Simulation summary

amorphous 4:2:3 indium-gallium-zinc oxide, O atom (bonded to 4 Zn at 1.91 to 2.15 Å), no defects, quench #5
functional: r2SCAN with semicore states
remark: such values missed their lab check; a learned potential made the glass; the sign means little, as η is near 1
¹⁷O C_Q: 2.42 MHz

non-crystalline InGaZnO<sub>4</sub> formed by cooling at 3 kelvin per picosecond, O atom (bonded to 1 In, 2 Ga and 1 Zn at 1.89 to 2.22 Å), no defects, quench #2
functional: r2SCAN with semicore states
remark: such values missed their lab check; a learned potential made the glass
¹⁷O C_Q: -1.96 MHz

amorphous 5:1:6 indium-gallium-zinc oxide, O atom (bonded to 2 In and 1 Zn; 2.82 Å from the defect) at an O vacancy holding two H (charge 0; as two H on metals; the missing O was bonded to 3 In; nearest metals In at 2.0 Å, In at 2.4 Å, In at 2.5 Å, In at 2.6 Å and In at 3.1 Å)
functional: DFT (r2SCAN)
remark: such values missed their lab check; a learned potential made the glass; includes a lasting rearrangement of the glass
¹⁷O C_Q: 5.17 MHz
EFG asymmetry parameter η: 0.37

amorphous-phase Ga<sub>2</sub>O<sub>3</sub>, O atom (bonded to 3 Ga at 1.81 to 2.06 Å), no defects, quench #1
functional: HSE06 on r2SCAN geometries
remark: such values missed their lab check; a learned potential made the glass
¹⁷O C_Q: 5.61 MHz

amorphous In-Ga-Zn oxide (In:Ga:Zn = 4:1:1), O atom (of a hydroxyl; neighbours Ga at 1.84 Å (which has 4 O), In at 2.20 Å (6 O); H at 0.967 Å; 0.97 Å from the defect) at interstitial H (charge -1; as a hydroxyl; nearest metals Ga at 2.5 Å, Zn at 2.7 Å, In at 2.7 Å, Zn at 3.1 Å and In at 3.2 Å)
functional: DFT (r2SCAN)
remark: such values missed their lab check; a learned potential made the glass; it may ionize in a larger cell; metals trap two of the electrons, and in HSE06 such forms are almost never as stable as charge +1; the sign means little, as η is near 1
¹⁷O C_Q: -7.32 MHz
EFG asymmetry parameter η: 0.97

In-Ga-O in the amorphous phase (In:Ga at. ratio 2:1), O atom (bonded to 1 In and 2 Ga at 1.83 to 2.19 Å), no defects, quench #1
functional: LAK on r2SCAN geometries
remark: such values missed their lab check; a learned potential made the glass
¹⁷O C_Q: 6.30 MHz

Ga-Zn-O in the amorphous phase (Ga:Zn at. ratio 1:2), O atom (bonded to 4 Zn; 2.43 Å from the defect) at interstitial H (charge +1; as a hydroxyl; nearest metals Zn at 2.3 Å, Zn at 2.4 Å, Ga at 2.5 Å, Zn at 2.5 Å and Zn at 2.6 Å)
functional: DFT (r2SCAN)
remark: such values missed their lab check; a learned potential made the glass
¹⁷O C_Q: 2.56 MHz
EFG asymmetry parameter η: 0.12

amorphous In-Ga-Zn oxide (In:Ga:Zn = 3:1:2), O atom (bonded to 3 In and 1 Ga; 3.76 Å from the defect) at an O vacancy (charge +2; the missing O was bonded to 2 In, 1 Ga and 1 Zn; nearest metals In at 2.1 Å, In at 2.3 Å, Ga at 2.4 Å, Zn at 2.9 Å and Ga at 3.3 Å)
functional: LAK on r2SCAN geometries
remark: such values missed their lab check; a learned potential made the glass; includes a lasting rearrangement of the glass
¹⁷O C_Q: 2.93 MHz

amorphous 3:2:1 indium-gallium-zinc oxide, O atom (bonded to 3 In and 1 Ga; 2.57 Å from the defect) at an O vacancy holding one H (charge +1; as H on metal; the missing O was bonded to 2 In and 2 Ga; nearest metals In at 2.0 Å, Ga at 2.3 Å, In at 2.3 Å, Ga at 2.4 Å and In at 2.9 Å)
functional: DFT (r2SCAN)
remark: such values missed their lab check; a learned potential made the glass; the sign means little, as η is near 1
¹⁷O C_Q: 1.69 MHz
EFG asymmetry parameter η: 0.92

amorphous In-Ga-Zn oxide (In:Ga:Zn = 1:1:2), O atom (bonded to 2 Ga and 1 Zn; to 1 In, 2 Ga and 1 Zn without the defect; 3.93 Å from the defect) at interstitial H (charge +1; as a hydroxyl; nearest metals Ga at 2.3 Å, Zn at 2.4 Å, Ga at 2.7 Å, Zn at 2.9 Å and Ga at 3.6 Å)
functional: HSE06 on r2SCAN geometries
remark: such values missed their lab check; a learned potential made the glass; the sign means little, as η is near 1
¹⁷O C_Q: -4.45 MHz

amorphous 1:3:2 indium-gallium-zinc oxide, O atom (of a hydroxyl; neighbours Ga at 1.90 Å (which has 4 O), Zn at 2.00 Å (4 O); H at 0.975 Å; 0.97 Å from the defect) at an O vacancy holding two H (charge +2; as one H on metal and a hydroxyl; the missing O was bonded to 2 Ga and 1 Zn; nearest metals Ga at 1.9 Å, Ga at 2.0 Å, Zn at 2.9 Å, Ga at 3.3 Å and Ga at 3.3 Å)
functional: DFT (r2SCAN)
remark: such values missed their lab check; a learned potential made the glass; the sign means little, as η is near 1
¹⁷O C_Q: 6.63 MHz
EFG asymmetry parameter η: 0.81

amorphous 2:1:2 indium-gallium-zinc oxide, O atom (bonded to 1 In and 2 Zn; 3.07 Å from the defect) at an O vacancy holding one H (charge -1; as H on metal; the missing O was bonded to 3 In; nearest metals In at 2.1 Å, In at 2.1 Å, In at 2.2 Å, Ga at 3.3 Å and In at 3.3 Å)
functional: LAK on r2SCAN geometries
remark: such values missed their lab check; a learned potential made the glass; metals trap two of the electrons, and in HSE06 such forms are almost never as stable as charge +1
¹⁷O C_Q: 3.45 MHz

amorphous 5:1:3 indium-gallium-zinc oxide, O atom (bonded to 3 In and 1 Zn; 2.75 Å from the defect) (the higher in coupling of 2 such) at an O vacancy holding one H (charge -1; as H on metal; the missing O was bonded to 2 In, 1 Ga and 1 Zn; nearest metals In at 1.8 Å, In at 1.9 Å, In at 2.7 Å, In at 3.3 Å and Ga at 3.6 Å)
functional: LAK on r2SCAN geometries
remark: such values missed their lab check; a learned potential made the glass; it may ionize in a larger cell; metals trap two of the electrons, and in HSE06 such forms are almost never as stable as charge +1
¹⁷O C_Q: 1.59 MHz

amorphous In-Ga oxide (In:Ga = 3:1), O atom (bonded to 4 In; 3.27 Å from the defect) at an O vacancy holding two H (charge 0; as two H on metals; the missing O was bonded to 3 In; nearest metals In at 1.9 Å, In at 2.1 Å, In at 2.1 Å, In at 3.7 Å and In at 3.7 Å)
functional: HSE06 on r2SCAN geometries
remark: such values missed their lab check; a learned potential made the glass
¹⁷O C_Q: -0.94 MHz

In-Ga-O in the amorphous phase (In:Ga at. ratio 1:1), O atom (bonded to 1 In and 2 Ga; to 1 In and 3 Ga without the defect; 3.25 Å from the defect) at interstitial H (charge +1; as a hydroxyl; nearest metals Ga at 2.4 Å, In at 2.7 Å, Ga at 2.8 Å, In at 2.9 Å and In at 3.1 Å)
functional: LAK on r2SCAN geometries
remark: such values missed their lab check; a learned potential made the glass; includes a lasting rearrangement of the glass
¹⁷O C_Q: 3.64 MHz

amorphous 2:2:1 indium-gallium-zinc oxide, O atom (bonded to 1 In and 2 Ga at 1.83 to 2.29 Å), no defects, quench #8
functional: DFT (r2SCAN)
remark: such values missed their lab check; a learned potential made the glass
¹⁷O C_Q: 5.32 MHz
EFG asymmetry parameter η: 0.43

amorphous 1:3:6 indium-gallium-zinc oxide, O atom (bonded to 4 Zn; to 1 Ga and 3 Zn without the defect; 2.65 Å from the defect) at an O vacancy (charge +2; the missing O was bonded to 1 Ga and 3 Zn; nearest metals Zn at 2.0 Å, Zn at 2.5 Å, Zn at 2.7 Å, Ga at 2.8 Å and Ga at 3.1 Å)
functional: LAK on r2SCAN geometries
remark: such values missed their lab check; a learned potential made the glass; includes a lasting rearrangement of the glass
¹⁷O C_Q: -2.59 MHz

amorphous 2:1:1 indium-gallium-zinc oxide, O atom (bonded to 1 In, 1 Ga and 1 Zn; to 2 In, 1 Ga and 1 Zn without the defect; 3.20 Å from the defect) at an O vacancy (charge 0; the missing O was bonded to 3 In and 1 Zn; nearest metals In at 1.8 Å, In at 2.0 Å, Zn at 2.1 Å, In at 2.6 Å and Ga at 3.3 Å)
functional: LAK on r2SCAN geometries
remark: such values missed their lab check; a learned potential made the glass
¹⁷O C_Q: -3.24 MHz